Formula	Space group	Case	Method	Remark	Result
Cl diffusion along the coincidence interface of Ir(111) with bcc Ta(110)	-	matched at 6:5 surface cells, rotated by 19.5°, Ta strained by 0.8% and -1.3%	r²SCAN	this method missed its lab check; an idealized interface; metastable, as the host can rebuild around the defect	sum of migration energy along [-101] and any defect formation energy 2.87 eV; sum of migration energy along [1-21] and any defect formation energy 3.15 eV; activation energy difference relative to bulk diffusion, along the easiest direction -0.32 eV; Qgb − Qv + E_seg (minimum over directions, E_seg < 0 for segregation) -2.06 eV
clean Ru(0001) surface	-	band of the antisymmetric Ru-C stretch of CH2 bonded to three Ru (mixed with the twist of CH2 bonded to three Ru; the higher in wavenumber of 2 such; one mode per cell) at the reacting site after the step Me* → CH2* + H* (earlier: Me is adsorbed alone), 1.0 nm² cell	PBEsol	the product may have lower forms	average length of the stretching bonds 2.058 angstrom
gas-phase reaction Al(C2H5)(NH2)2 + NH3 → Al(NH2)3 + C2H6	-	-	ωB97M-V//ωB97X-D3(BJ)	-	Eckart tunneling correction factor for the highest transition state at 100 °C 5.2; Eckart tunneling correction factor for the highest transition state at 200 °C 2.6; Eckart tunneling correction factor for the highest transition state at 300 °C 1.9; Eckart tunneling correction factor for the highest transition state at 400 °C 1.6
InMe3 adsorbed on hydroxylated α-Al2O3(0001), with 5.1 terminal OH and 5.1 bridging OH per nm²	-	coverage 0.73 per nm², intact	r²SCAN+rVV10	partly dissociated, with a bond stretched by over 18%; a bond of the surface opens	surface preparation energy (distortion to the adsorption geometry) 1.81 eV; deformation energy of the adsorbate 1.79 eV; adsorbate-surface interaction energy E_int at the adsorbed geometry -4.73 eV; ΔEc,nl on adsorption (nonlocal dispersion term) -0.43 eV
reaction Mo(CH2CHCH2)Cp(CO)2* + O* → MoCp(CO)2* + CH2CH(CH2)O* on Mo(111)	-	-	rev-vdW-DF2	this method missed its lab check; a lower path, on which other bonds change too, may exist; the barrier may be far too high, as the path may not begin at the reactant's lowest pose; only an estimate, as no saddle converged	energy barrier measured from the isolated adsorbed reactants 1.46 eV
the gas-phase abstraction Ru(CH2CHCHCH2)(PhEt) + Br → Ru(cyclo[C(CHCH3)CHCHCHCHCH])(CH2CHCHCH2) + HBr	-	PhEt: ethylbenzene	ωB97M-V//ωB97X-D3(BJ)	this method missed its lab check on transition metals' reaction enthalpies	heat of reaction ΔH at 298 K 19.3 kJ/mol; reaction Gibbs energy ΔrG at 100 °C and 1 bar 7.9 kJ/mol; reaction Gibbs energy ΔrG at 200 °C and 1 bar 4.5 kJ/mol; reaction Gibbs energy ΔrG at 300 °C and 1 bar 0.8 kJ/mol; reaction Gibbs energy ΔrG at 400 °C and 1 bar -2.9 kJ/mol
O vacancy with added S near the interface of amorphous SiO2 on monolayer MoS2	-	1.8 Å into the amorphous SiO2 from interface 1	HSE06+D3(BJ)	one site in one model; not checked against measurements	dissociation energy for release of a free S atom, defect charge q = 0 in both initial and final states 5.79 eV; E_bind (free S atom reference, >0 = bound), EF at midgap of single-layer MoS2 5.79 eV; energy released on binding a free S atom, Fermi level at the conduction band minimum of monolayer MoS2 5.79 eV
a-InGaZnO (In:Ga:Zn = 2:3:1)	-	In atom (neighbours O at 2.05, 2.05, 2.14, 2.27 and 2.50 Å; nearest metal Ga at 3.12 Å; 2.28 Å from the defect) at an O vacancy (charge +2; the missing O was bonded to 2 In, 1 Ga and 1 Zn; nearest metals In at 2.3 Å, In at 2.6 Å, Zn at 2.7 Å, Ga at 2.7 Å and In at 3.4 Å)	r²SCAN	not checked against measurements; a learned potential made the glass; without the cell's charged background, about 0.2 eV higher per unit of positive charge; with the core hole its sign may differ	initial-state contribution to the In 1s binding energy shift from the average over In atoms in the defect-free film 1.04 eV; ΔEB(In 1s, initial state) with respect to the same site in the defect-free cell 0.50 eV
LiNbO3-type LiTaO3	-	Au-on-Ta substitution	HSE06	spin-orbit coupling matters here, and is left out; less sure for a partly filled d or f shell; a charge may not be stable; the carriers may be the host's own; the host's gap is unsure	(4+/3+) level relative to the valence band maximum 0.50 eV; (4+/3+) level's depth below the conduction band minimum 4.93 eV; (3+/2+) level relative to the valence band maximum 0.65 eV; (3+/2+) level's depth below the conduction band minimum 4.78 eV; (2+/1+) level relative to the valence band maximum 0.87 eV; (2+/1+) level's depth below the conduction band minimum 4.56 eV
amorphous In-Ga-Zn oxide (In:Ga:Zn = 5:1:6)	-	In atom (neighbours O at 2.10, 2.13, 2.17, 2.20 and 2.22 Å; nearest metal Zn at 2.99 Å; 2.16 Å from the defect) at an O vacancy with one H 2.7 Å away (charge 0; as H on metal; the missing O was bonded to 1 In and 3 Zn; the metals nearest to the vacant site are Zn at 1.9 Å, Zn at 2.0 Å, In at 2.2 Å, Zn at 2.2 Å and Zn at 3.1 Å)	r²SCAN	not checked against measurements; a learned potential made the glass; it may ionize in a larger cell; this method's Ga and In couplings were 30 to 70% too small in two measured radicals; the isotropic part lacks core polarization; this form is never the stable one in HSE06	isotropic ¹¹⁵In HFCC 161 MHz; ¹¹⁵In hyperfine coupling tensor principal component (smallest in magnitude) 155 MHz; intermediate-magnitude principal value of the ¹¹⁵In hyperfine tensor 157 MHz; ¹¹⁵In A-tensor principal value (largest by absolute value) 171 MHz
pristine am-HfO2 surface	-	O atom (in C2H3O2; bonded to C, and to Hf of the surface) of reacted acetic acid (split into C2H3O2 (on Hf) and H (on O)), coverage 0.84 per nm²	PBEsol ΔSCF on r²SCAN+rVV10 geometries	its lab check passed, but had no case like this; one small patch, and a learned potential made the glass; other products may be lower	O 1s core ionization energy (relative to the vacuum level of the surface with no adsorbate, calibrated using one experimental peak) 537.18 eV; O 1s binding energy shift relative to the substrate peak 1.40 eV
zinc blende GaAs	F-43m	F-on-As substitution, net spin 1 μB at charge +1 and 0 μB at charge 0	DD-r²SCAN + one-dimensional multiphonon theory with HSE06 coupling	one charge is never the lowest (negative U); it has rearranged away from the named sites; one vibration describes it poorly; other routes probably dominate; such values missed their lab check badly, and real capture can be far faster	σn(T = 300 K) for direct multiphonon capture of an electron at a defect of charge +1 8.5e-15 cm²
amorphous oxide of Ga and Zn in the atomic ratio 1:2	-	Zn atom (bonded to 3 O; to 4 O without the defect; 3.94 Å from the defect) at interstitial H (charge -1; as a hydroxyl; nearest metals Ga at 2.5 Å, Zn at 2.6 Å, Zn at 2.7 Å, Zn at 2.8 Å and Ga at 2.8 Å)	HSE06 on r²SCAN geometries	such values missed their lab check; a learned potential made the glass; metals trap two of the electrons, and in HSE06 such forms are almost never as stable as charge +1	QCC C_Q for Zn-67 38.8 MHz
gas-phase reaction NiCl2 + HI → NiClI + HCl	-	-	transition-state theory with Eckart tunneling on ωB97M-V//ωB97X-D3(BJ)	this method missed its lab check on rates; overstated, as the saddle lies below the reactants	high-pressure-limit log₁₀(reaction efficiency per collision) at 100 °C -0.4; high-pressure-limit log₁₀(reaction efficiency per collision) at 200 °C -0.7; high-pressure-limit log₁₀(reaction efficiency per collision) at 300 °C -0.9; high-pressure-limit log₁₀(reaction efficiency per collision) at 400 °C -1.0
GaN	P63mc	Se on N's site at the threading mixed (a+c) dislocation, Burgers vector 1/3⟨11-23⟩, line along [0001], glide plane (1-100), lowest core structure found, one defect per 10.4 Å of line	HSE06 on r²SCAN geometries	the same calculation in r2SCAN missed its lab check in Si; may not be converged with the cell's size; the clean core glided as it trapped holes	dislocation binding energy for a Fermi level 1 eV above the valence band maximum, positive if attractive 2.66 eV; dislocation binding energy for a Fermi level 2.79 eV above the valence band maximum, positive if attractive 4.37 eV
zinc-blende ZnSe	F-43m	Sn on Zn's site, net spin 0 μB at charge +2 and 1 μB at charge +1	HISS	such barriers missed their lab check, and real ones can be far lower	non-radiative electron-capture barrier by Marcus theory, starting from charge state +2 0.24 eV; classical hole-capture energy barrier from the crossing of the configuration-coordinate curves, initial charge +1 0.50 eV; nonradiative hole capture barrier in the Marcus approximation, charge state +1 before capture 0.37 eV
SiO2 on Si(001) (model 3)	-	Si dangling bond (backed by three Si, a centre of the Pb family) near the interface, 0.9 Å into the Si from interface 1, total charge 0, reaction: Si-H + HF → Si-F + H2	HISS	one path at one site in one model; the products have a lower arrangement; not checked against measurements	back-reaction barrier, Eb,rev 2.11 eV; ΔE = E_final − E_initial -0.34 eV
amorphous oxide of Ga and Zn in the atomic ratio 5:1	-	O atom (bonded to 3 Ga; 3.77 Å from the defect) at an O vacancy holding one H (charge +1; as H on metal; the missing O was bonded to 3 Ga; nearest metals Ga at 1.9 Å, Ga at 2.0 Å, Ga at 2.3 Å, Ga at 3.4 Å and Ga at 3.4 Å)	HSE06 on r²SCAN geometries	such values missed their lab check; a learned potential made the glass	oxygen-17 quadrupolar coupling C_Q 6.25 MHz
hexagonal La2O3	-	C-on-O substitution, net spin 1 μB at charge +5 and 0 μB at charge +4, in a metastable form at charge +5	DD-r²SCAN	it has rearranged away from the named sites; one charge is never the lowest (negative U); an unsure charge correction; such barriers missed their lab check, and real ones can be far lower	non-radiative electron-capture barrier by Marcus theory, starting from charge state +5 1.96 eV
additional Tl atom in F-doped silica glass (SiOF) with 7% F	-	mean over cells' lowest sites	DD-PBE0 on r²SCAN geometries	not checked against measurements; the glass is a bond-switching model; a charge between them is left out, as it didn't stay on the guest	(3+/1+) level relative to the valence band maximum 0.88 eV
diamond-cubic Ge	-	interstitial Li paired with a single vacancy, net spin 2 μB at charge -1 and 1 μB at charge -2	HISS	the spin is unsure; this method missed its lab check	(1-/2-) level relative to the valence band maximum 0.46 eV; (1-/2-) level's depth below the conduction band minimum 0.61 eV
α-cristobalite SiO2(101) with 4.9 single silanols per nm²	-	band of the O-H stretch of hydrogen-bonded OH bonded to Si (2 modes per cell) at the reacting site before the step Hf-O-H* + GaMe3 → Hf-O-GaMe2* + CH4 (earlier: HfCl4 binds at O-H and loses Cl as HCl, then H2O replaces the grafted group's Cl with OH, releasing HCl (three times)), 1.6 nm² cell	r²SCAN+rVV10	not checked against measurements	surface-normal component of the infrared intensity per cell 440 km/mol
a shorted capacitor of polar (Pca21) ZrO2 (001) between Ti-ended TiN(111) electrodes	-	10 cation planes thick, rock-salt TiN strained to fit the film, abrupt single-domain model, polarization counted from cubic fluorite	spin-polarized r²SCAN+rVV10 on geometries relaxed without spin	the same calculation in r2SCAN+rVV10 missed its lab check; a band edge is near the Fermi level in r2SCAN+rVV10, so carriers may spill into the film; electrons in the film probably pin an interface's barrier; includes any change in the interface's bonding	ferroelectric modulation of the electron barrier height (polarisation away from minus towards the electrode) 0.66 eV
amorphous Ga2O3	-	O atom (neighbours Ga at 1.88 Å (which has 4 O), Ga at 1.90 Å (4 O), Ga at 1.94 Å (4 O); 2.56 Å from the defect) at an O vacancy (charge 0; the missing O was bonded to 3 Ga; nearest metals Ga at 1.4 Å, Ga at 1.8 Å, Ga at 2.2 Å, Ga at 2.8 Å and Ga at 3.0 Å), 1 eV broadening, energy scale calibrated to ZnO's measured peak	r²SCAN with a full core hole	such values missed their lab check; a learned potential made the glass	O K-edge absorption onset at a cross section of 0.25 Mb 532.83 eV; O K-edge XAS centroid (528–548 eV) 538.80 eV; oxygen K-edge absorption peak energy (1st of 4 peaks) 534.5 eV; O K-edge NEXAFS peak energy (2nd peak out of 4) 537.8 eV; energy of the 3rd of 4 absorption maxima at the oxygen K edge 539.1 eV; energy position of peak 4 of 4 in the O K-edge X-ray absorption near-edge structure 542.5 eV